Calculated properties

Task: estimate the rev-vdW-DF2 result for MoOBr* on Mo(110) (remark: this method missed its lab check on binding energies).
Answer: ΔG<sub>ads</sub> (harmonic approximation, 200 °C, 10 Pa) -4.63 eV, ΔG<sub>ads</sub> (harmonic approximation, 300 °C, 10 Pa) -4.33 eV and ΔG<sub>ads</sub> (harmonic approximation, 400 °C, 10 Pa) -4.03 eV